{"compound": "Zn4Te2SSe", "space_group": "No. 38", "method": "PET-OMat-S+D3(BJ) (machine-learned potential)", "mean atomic volume [Å³/atom]": 24.5}
{"compound": "GeAs2S2Te2", "space_group": "No. 119", "method": "PBE", "density ρ [g/cm3]": 5.364, "average nearest-neighbour interatomic distance [Å]": 2.700, "unit-cell parameter a [Å]": 5.670, "c-axis lattice parameter [Å]": 10.43, "mean bond length between the As site and its 6 nearest neighbours [Å]": 2.805}